* hexagonal CaCuAl in P-6m2: r²SCAN bulk modulus B 51 GPa
* orthorhombic Pt3Cu2B in Cmcm: r2SCAN+D4 bulk modulus B 222 GPa
* hexagonal BaAc2Al2TiO9 in P6_3/mmc: r²SCAN bulk modulus B 183 GPa
* La8Mg4Ga2Ge2O23 in P1: r2SCAN+U bulk modulus B 145 GPa
* triclinic CH3NH3InGe2Cl6 in P1: r2SCAN+rVV10 bulk modulus B 13 GPa
* orthorhombic K2AgBi in Cmcm: r2SCAN+rVV10 bulk modulus B 19 GPa
* triclinic Y7HfW7SiO32 in P1: r2SCAN+U bulk modulus B 146 GPa
* ZnTiN2 in Cm: r2SCAN+rVV10 bulk modulus B 171 GPa
* trigonal HfTi2N3 in P-3m1: r²SCAN bulk modulus B 277 GPa
* Y9Bi2RuSe6 in R-3: r2SCAN+rVV10 bulk modulus B 69 GPa
* hexagonal SrHfN2 in P6_3/mmc: r²SCAN bulk modulus B 166 GPa
* rhombohedral Ba3BeO4 in R-3c: r²SCAN bulk modulus B 75 GPa
* CuAu-ordered GaAlAs2 in P-4m2: r2SCAN+rVV10 bulk modulus B 76 GPa
* hexagonal AlSe (aluminum monoselenide) in P6_3/mmc: r2SCAN+rVV10 bulk modulus B 31 GPa
* hexagonal HfZrWC3 in P6_3mc: r²SCAN bulk modulus B 289 GPa
* orthorhombic HfSi (hafnium monosilicide) in Cmcm: GGA-PBEsol bulk modulus B 162 GPa
* rhombohedral Sr3LaSbTe2Se in R3m: r2SCAN+rVV10 bulk modulus B 42 GPa
* hexagonal UTaC2 in P6_3/mmc: r²SCAN bulk modulus B 244 GPa
* TiCuGaGe in Pmmm: r²SCAN bulk modulus B 128 GPa
* orthorhombic ThRu3 in Cmcm: r²SCAN bulk modulus B 152 GPa
* triclinic Co3Si4O10(OH)2 in P-1: r2SCAN+U+rVV10 bulk modulus B 59 GPa
* Si2Sb2H7 in P-1: r²SCAN bulk modulus B 4 GPa
* monoclinic NaLiCdGeO4 in Pc: r²SCAN bulk modulus B 77 GPa
* langasite-type Ba3Zn3(TeO6)(PO4)2: r2SCAN+rVV10 bulk modulus B 90 GPa
* tetragonal Ag3Po2 in P-42_1m: r²SCAN bulk modulus B 36 GPa
* orthorhombic Al3AsS3 in Pmm2: r2SCAN+rVV10 bulk modulus B 47 GPa
* trigonal WNiP8 in P-31c: r²SCAN bulk modulus B 153 GPa
* orthorhombic CsCu3Co4Ge2O12 in Amm2: r2SCAN+U bulk modulus B 95 GPa
* Ga2Ge2S5 in Pna21: r²SCAN bulk modulus B 31 GPa
* Li2Au3 in P4132: r²SCAN bulk modulus B 90 GPa
* orthorhombic VRu6Ir2 in Cmcm: r²SCAN bulk modulus B 335 GPa
* tetragonal Sr5Bi3O in I4/mcm: r2SCAN+rVV10 bulk modulus B 35 GPa